Crystal	Symmetry	Theory	Result
Bi2NiInO6	Pc	r2SCAN+U	Bi 6s electron count per atom (filled states) 1.7; Bi 6s-band center vs. VBM (occupied states) -8.54 eV; Bi 6p electron count per atom (filled states) 1.3; Bi 6p-band center vs. VBM (occupied states) -4.08 eV; Ni 3d electron count per atom (filled states) 8.2; Ni 3d-band center vs. VBM (occupied states) -3.06 eV
triclinic C20H20Cl14Hg3N4	P-1, triclinic	r2SCAN+rVV10	C 2p electron count per atom (filled states) 2.7; C 2p-band center vs. VBM (occupied states) -5.35 eV; Cl 3p electron count per atom (filled states) 5.5; Cl 3p-band center vs. VBM (occupied states) -1.57 eV
Ba2Au4In3Bi	P-4m2	r2SCAN	In 5p electron count per atom (filled states) 2.4; indium 5p band centre (filled states only, Fermi level at zero) -2.75 eV; Bi 6s electron count per atom (filled states) 1.9; bismuth 6s band centre (filled states only, Fermi level at zero) -10.97 eV; Bi 6p electron count per atom (filled states) 3.7; bismuth 6p band centre (filled states only, Fermi level at zero) -2.89 eV
orthorhombic C6H4CuN4O2	P2_12_12_1, orthorhombic	r2SCAN+rVV10	Cu 3d electron count per atom (filled states) 9.3; Cu 3d-band center vs. VBM (occupied states) -2.30 eV; C 2p electron count per atom (filled states) 2.5; C 2p-band center vs. VBM (occupied states) -5.51 eV; O 2p electron count per atom (filled states) 4.7; O 2p-band center vs. VBM (occupied states) -4.36 eV
tetragonal Ag6ZnIn	P4/mmm, tetragonal	r2SCAN	Ag 4d electron count per atom (filled states) 9.8; silver 4d band centre (filled states only, Fermi level at zero) -5.09 eV; Zn 3d electron count per atom (filled states) 10; zinc 3d band centre (filled states only, Fermi level at zero) -7.72 eV; In 5s electron count per atom (filled states) 1.4; indium 5s band centre (filled states only, Fermi level at zero) -6.02 eV
orthorhombic LiAg5Br2Cl4	Amm2, orthorhombic	r2SCAN+rVV10	Ag 4d electron count per atom (filled states) 9.9; Ag 4d-band center vs. VBM (occupied states) -2.42 eV; Br 4p electron count per atom (filled states) 5.5; Br 4p-band center vs. VBM (occupied states) -2.78 eV; Cl 3p electron count per atom (filled states) 5.6; Cl 3p-band center vs. VBM (occupied states) -3.29 eV
Li2AcRhH8	P-3m1	r2SCAN	Ac 6d electron count per atom (filled states) 1.8; Ac 6d-band center vs. VBM (occupied states) -1.89 eV; Ac 5f electron count per atom (filled states) 0.4; Ac 5f-band center vs. VBM (occupied states) -1.42 eV; Rh 4d electron count per atom (filled states) 8.3; Rh 4d-band center vs. VBM (occupied states) -1.99 eV
monoclinic BaCa2SnI8	P2/m, monoclinic	r2SCAN+rVV10	Ba 5p electron count per atom (filled states) 6.0; Ba 5p-band center vs. VBM (occupied states) -12.66 eV; Sn 5s electron count per atom (filled states) 2.0; Sn 5s-band center vs. VBM (occupied states) -5.26 eV; Sn 5p electron count per atom (filled states) 1.6; I 5p electron count per atom (filled states) 5.6
Rb4P2Se6·4H2O	Pnnm	r2SCAN	Rb 4p electron count per atom (filled states) 6.0; Rb 4p-band center vs. VBM (occupied states) -10.85 eV; H 1s electron count per atom (filled states) 0.4; H 1s-band center vs. VBM (occupied states) -8.47 eV; P 3p electron count per atom (filled states) 2.3; P 3p-band center vs. VBM (occupied states) -4.63 eV
TlNiPaS3	Cmcm	r2SCAN	Tl 6s electron count per atom (filled states) 1.9; Tl 6s-band center vs. VBM (occupied states) -5.16 eV; Tl 6p electron count per atom (filled states) 0.8; Ni 3d electron count per atom (filled states) 8.8; Ni 3d-band center vs. VBM (occupied states) -1.28 eV; Pa 6d electron count per atom (filled states) 2.9
monoclinic La2RhGa2	C2/m, monoclinic	r2SCAN	La 5d electron count per atom (filled states) 2.2; lanthanum 5d band centre (filled states only, Fermi level at zero) -1.92 eV; La 4f electron count per atom (filled states) 0.2; lanthanum 4f band centre (filled states only, Fermi level at zero) -1.40 eV; Rh 4d electron count per atom (filled states) 8.3; rhodium 4d band centre (filled states only, Fermi level at zero) -2.46 eV
full-Heusler Fe2VGa	-	r2SCAN	Ga 4p electron count per atom (filled states) 2.8; gallium 4p band centre (filled states only, Fermi level at zero) -3.58 eV
monoclinic Ca2Ni2Si	C2/c, monoclinic	r2SCAN	Ni 3d electron count per atom (filled states) 9.0; nickel 3d band centre (filled states only, Fermi level at zero) -1.87 eV; Si 3p electron count per atom (filled states) 3.6; silicon 3p band centre (filled states only, Fermi level at zero) -3.13 eV
tetragonal Ca2Ni4Ge3Sb	P-4m2, tetragonal	r2SCAN	Sb 5s electron count per atom (filled states) 1.6; antimony 5s band centre (filled states only, Fermi level at zero) -10.29 eV; Sb 5p electron count per atom (filled states) 3.7; antimony 5p band centre (filled states only, Fermi level at zero) -4.18 eV
orthorhombic SnO2 (tin dioxide)	Pbcn, orthorhombic	r2SCAN	Sn 5s electron count per atom (filled states) 0.6; Sn 5s-band center vs. VBM (occupied states) -6.47 eV; Sn 5p electron count per atom (filled states) 0.9; Sn 5p-band center vs. VBM (occupied states) -3.69 eV; O 2p electron count per atom (filled states) 5.0; O 2p-band center vs. VBM (occupied states) -2.25 eV
trigonal LiMn3S4F2	P-3m1, trigonal	r2SCAN+rVV10	Mn 3d electron count per atom (filled states) 5.2; manganese 3d band centre (filled states only, Fermi level at zero) -3.42 eV; S 3p electron count per atom (filled states) 4.7; sulfur 3p band centre (filled states only, Fermi level at zero) -3.38 eV; F 2p electron count per atom (filled states) 5.7; fluorine 2p band centre (filled states only, Fermi level at zero) -5.91 eV